| Compound | Space group | System | Functional | Result |
|---|---|---|---|---|
| Hf5MoRu4 | P4/mmm | - | HSE | average volume per atom 17.1 A^3/atom |
| PdGeS3 | #12 | - | r²SCAN+rVV10 | median of the optical transition energies 4.676 eV |
| layered perovskite Sr2MoO4 | I4/mmm | +3.6% shear strain between [110] and [001] | r²SCAN | average nearest-neighbour interatomic distance 2.135 Å; shortest O nearest-neighbour distance 1.949 Å; longest O–neighbour distance in the first coordination sphere 2.114 Å |
| V7Ag | #229 | - | PBEsol+SOC | near-Fermi-level density of states (DOS, window half-width ≈ 0.2 eV) 1.305 states/eV per atom |